Simulation summary

* hexagonal Sr2Au3Al6 (10-10) surface in P-62m, t_film = 6.9 Å: r²SCAN+SOC (remark: doubtful: it includes the strain energy of another functional's geometry) surface energy γ 1.03 J m-2
* orthorhombic InAlBP3 (110) surface in Pmn21, t_film = 10.5 Å: DFT (PBEsol) surface energy γ 0.96 J m-2
* tetragonal Pb4SnSe2Te3 (100) surface in I4mm, t_film = 6.7 Å: WC (remark: doubtful: it includes the strain energy of another functional's geometry) surface energy γ 0.51 J m-2
* tetragonal Ir3PtAl4 (110) surface in P4/mmm, t_film = 10.3 Å: HISS (remark: doubtful: it includes the strain energy of another functional's geometry) surface energy γ 2.44 J m-2
* monoclinic Nb5In2 (100) surface in C2/m, t_film = 14.9 Å: PET-OMAD-S (machine-learned potential) surface energy γ 2.04 J m-2
* tetragonal Nb3Ge2 (100) surface in P4/mbm, t_film = 3.4 Å: PET-OMat-S (machine-learned potential) surface energy γ 2.15 J m-2
* tetragonal Ag3Cu2 (110) surface in P4mm, t_film = 6.1 Å: DFT-LDA (remark: doubtful: it includes the strain energy of another functional's geometry) surface energy γ 1.43 J m-2
* tetragonal Fe3B2 (101) surface in P4/mbm, t_film = 6.3 Å: r2SCAN meta-GGA (remark: doubtful) surface energy γ 2.99 J m-2
* hexagonal CaY2Cu6 (10-10) surface in P6/mmm, t_film = 6.3 Å: r²SCAN+SOC (remark: doubtful: it includes the strain energy of another functional's geometry) surface energy γ 1.41 J m-2
* trigonal Ni3Cu2Al (0001) surface in P-3m1, t_film = 18.5 Å: HSE06 hybrid DFT (remark: doubtful: it includes the strain energy of another functional's geometry) surface energy γ 2.02 J m-2
* trigonal Sr2CdO3 (11-20) surface in P-3m1, t_film = 10.6 Å: r2SCAN meta-GGA surface energy γ 1.18 J m-2
* Nb8Ru in I4/mmm, (101) surface, 6.1 Å film: r2SCAN meta-GGA surface energy γ 2.70 J m-2